r2SCAN+rVV10 on rescaled rev-vdW-DF2 geometries gives B in place of one Si atom in the top plane of the Co/Si-terminated CoSi(100) surface (remark: the same calculation in rev-vdW-DF2 missed its lab check on pure metals; the slab may have a lower magnetic state) a segregation energy ΔE$_{seg}$ referenced to a like site 4.4 Å beneath the surface (negative values favour this site) of -0.20 eV.
HSE06 on r2SCAN geometries (VASP) predicts that substitutional Bi on the Si site at the (111) extrinsic stacking fault in silicon [Fd$\bar{3}$m] (q = +1) (remark: not checked against measurements) has an E$_{seg}$ at the site nearest the fault plane, negative for binding of 0.007 eV and a minimum segregation energy among sites near the fault, negative if attractive of -0.065 eV.
r2SCAN (VASP) gives Mo on Sc's site at the antiphase boundary on (111) in Al3Sc [Pm-3m] (with a shift of 1/2[1-10]) (remark: not checked against measurements; the reference site may not be converged) an E$_{seg}$ at the site nearest the fault plane, negative for binding of -0.811 eV and a change in the fault energy per 1% of sites (of the Sc sites, estimated for a dilute random solution) of -9.7 mJ/m².
HSE06 on r2SCAN geometries (VASP) predicts that Si on C's site at the intrinsic stacking fault on (111) in C [Fd-3m] (charge 0) (remark: not checked against measurements) has an E$_{seg}$ at the site nearest the fault plane, negative for binding of -0.389 eV.
PBEsol on r2SCAN geometries gives Bi on Cu's site at the top of the slip by 1/2[1-10] on (110) in Cu [Fm-3m] (remark: not checked against measurements) an E$_{seg}$ at the site nearest the fault plane, negative for binding of -0.448 eV.
PBEsol on r2SCAN geometries predicts that Ge substituting for Rh at the (111) coherent twin boundary in rhodium [Fm$\bar{3}$m] (remark: not checked against measurements) has an E$_{seg}$ at the site nearest the fault plane, negative for binding of -0.066 eV and a minimum segregation energy among sites near the fault, negative if attractive of -0.053 eV.
PBEsol on r2SCAN geometries gives Sn_Pt at the (111) intrinsic stacking fault in platinum [Fm$\bar{3}$m] (remark: not checked against measurements) an E$_{seg}$ at the site nearest the fault plane, negative for binding of -0.153 eV.
PBEsol on r2SCAN geometries predicts that niobium on a ruthenium site at an antiphase domain boundary lying on (110) in ruthenium aluminide [Pm$\bar{3}$m] (shift vector 1/2[1$\bar{1}$1], laterally offset from the ideal fault structure) (remark: not checked against measurements; the reference site may not be converged) has an E$_{seg}$ at the site nearest the fault plane, negative for binding of -0.188 eV.
r2SCAN predicts that H interstitial at the (112) coherent twin boundary in molybdenum [Im$\bar{3}$m] (remark: not checked against measurements) has an E$_{seg}$ at the most favorable fault site, negative for attraction to the fault of -0.549 eV.
HSE06 on r2SCAN geometries gives As substituting for C at the (111) coherent twin boundary in silicon carbide [F$\bar{4}$3m] (rotational twin, charge state +1) (remark: not checked against measurements) a dopant segregation energy at the site closest to the fault plane, taken from the side of the polar fault with the lower dopant energy, negative values meaning segregation is favored of 0.028 eV and a dopant segregation energy at the most favorable site near the fault, taken from the side of the polar fault with the lower dopant energy, negative values meaning segregation is favored of -0.045 eV.
r2SCAN predicts that substitutional Ca on the Al site at the maximum of the generalized stacking fault energy (GSFE) curve for 1/6[11$\bar{2}$] slip on the (111) plane in aluminum [Fm$\bar{3}$m] (remark: not checked against measurements) has an E$_{seg}$ at the site nearest the fault plane, negative for binding of -0.331 eV and a Δγ per 1% of sites (dilute random solution estimate) of -19.1 mJ/m².
RPBE on r2SCAN geometries gives N interstitial at the (10$\bar{1}$1) coherent twin boundary in ruthenium [P6$_{3}$/mmc] (remark: not checked against measurements) an E$_{seg}$ at the most favorable fault site, negative for attraction to the fault of -0.598 eV.
rev-vdW-DF2 gives Al in place of one Si atom 3.1 Å below the Ni-terminated δ-Ni2Si(100) surface (axes b < a < c) (remark: this method missed its lab check on pure metals) a segregation energy ΔE$_{seg}$ referenced to a like site 3.5 Å beneath the surface (negative values favour this site) of 0.09 eV.
HSE06 on r2SCAN geometries predicts that Ga_Al at the PSF on the (11$\bar{2}$0) plane in aluminum nitride [P6$_{3}$mc] (displacement vector 1/2[1$\bar{1}$01], charge state 0) (remark: not checked against measurements) has an E$_{seg}$ at the site nearest the fault plane, negative for binding of -0.045 eV.
r2SCAN gives substitutional Mn on the Ta site at the maximum of the generalized stacking fault energy (GSFE) curve for 1/2[1$\bar{1}$1] slip on the (110) plane in tantalum [Im$\bar{3}$m] (remark: not checked against measurements) an E$_{seg}$ at the site nearest the fault plane, negative for binding of -0.040 eV and a Δγ per 1% of sites (dilute random solution estimate) of 1.0 mJ/m².
r2SCAN gives Ge on Al's site at the intrinsic stacking fault on (111) in AlAs [F-43m] (charge +1) (remark: not checked against measurements) a dopant segregation energy at the site closest to the fault plane, taken from the side of the polar fault with the lower dopant energy, negative values meaning segregation is favored of 0.039 eV and a dopant segregation energy at the most favorable site near the fault, taken from the side of the polar fault with the lower dopant energy, negative values meaning segregation is favored of 0.014 eV.